Simulation summary

crystal & space group & functional & highest longitudinal piezoelectric constant e [C/m2] & maximum longitudinal piezoelectric coefficient d$_{33}$* [pC/N] & max. piezo charge constant d (shear mode) [pC/N] & unsigned hydrostatic piezo coefficient d$_h$ [pC/N] & effective g$_{33}$ along the optimum direction [mV m/N] & (k_t²)_max [%] \\
\hline
Sr$_2$YNi$_2$AlO$_7$ & Ima2 & r2SCAN+U and HSE06 & 0.50 & 2.3 & 4.1 & 0.4 & 15.3 & 0.6 \\
Ba$_2$LaInS$_5$ & Cmc2$_1$ & r2SCAN+rVV10 and r2SCAN & 0.35 & 12.2 & 25.9 & 8.0 & 82.9 & 1.8 \\